Compound & Symmetry & System & Method & Surface energy per unit area [J/m^2] \\
\hline
(10$\bar{1}$1)-oriented CaMg$_2$Bi$_2$ surface & P$\bar{3}$m1, No. 164 & - & r2SCAN meta-GGA & 0.41 \\
(001)-oriented Fe$_5$Pt$_6$Ge surface & Immm, No. 71 & - & r2SCAN meta-GGA & 1.91 \\
(043)-oriented In$_{15}$AlSb$_{16}$ surface & Cm, No. 8 & - & r2SCAN meta-GGA & 0.40 \\
SiSe & Pnma & (110) surface & r2SCAN+D4 & 0.24 \\